{"formula": "rhombohedral indium gallium zinc oxide", "sg": "R3m", "case": "Al_{Ga} defect, chemically ordered cell with 1 × 10²⁰ neutral defects per cm³, at 300 K within the relaxation time approximation", "xc": "HSE06 (partly with r2SCAN force constants) + T-matrix and Boltzmann transport", "remark": "the same calculation in r2SCAN missed its lab check; the real, disordered material conducts heat much less well", "cut-off frequency below which phonon modes account for 50% of the lattice heat conduction [THz]": 1.8, "phonon mean free path at 50% cumulative thermal conductivity [nm]": 180}
{"formula": "α-cristobalite SiO2(101) with 2.4 OSiMe3 and 2.4 OH per nm²", "case": "surface O atom (bonded to H and Si, and to Ta of the adsorbate; 3.3 Å below the adsorbate-free surface's top heavy atom) beside intact adsorbed TaCl5, coverage 0.61 per nm²", "xc": "r2SCAN ΔSCF on r2SCAN+rVV10 geometries", "remark": "its lab check passed, but had no case like this; one of several forms of this termination", "O 1s XPS binding energy referred to the vacuum level of the surface before adsorption and calibrated to a single measured peak [eV]": 538.82, "O 1s binding energy shift relative to the substrate peak [eV]": 1.56, "initial-state part of BE(O 1s) − BE(substrate O 1s) [eV]": 1.67, "core-hole screening contribution to the O 1s BE shift relative to the substrate signal [eV]": -0.11}